AgAsF₄ in #123 / DFT-r2SCAN / D_calc: 5.473 g cm⁻³ / average nearest-neighbour interatomic distance: 2.251 angstrom / lattice parameter a: 3.653 angstrom / unit-cell edge length c: 5.884 angstrom / mean As-site bond distance (CN = 8): 2.200 angstrom
La2CdO2 in I4/mmm / DFT-PBEsol / D_calc: 6.335 g cm⁻³ / average nearest-neighbour interatomic distance: 2.612 angstrom / lattice parameter a: 4.136 angstrom / unit-cell edge length c: 12.94 angstrom / mean Cd-site bond distance (CN = 22): 3.852 angstrom
Ga₃NSb₂ in #8 / DFT-PBEsol / D_calc: 6.012 g cm⁻³ / average nearest-neighbour interatomic distance: 2.201 angstrom / average distance d_avg from Sb to the 4 nearest atoms: 2.632 angstrom
CaTlSbBr₅Cl in #1 / DFT-r2SCAN / D_calc: 4.052 g cm⁻³ / average nearest-neighbour interatomic distance: 2.821 angstrom / lattice parameter a: 7.081 angstrom / b: 7.274 angstrom / unit-cell edge length c: 7.297 angstrom / average distance d_avg from Cl to the 2 nearest atoms: 2.704 angstrom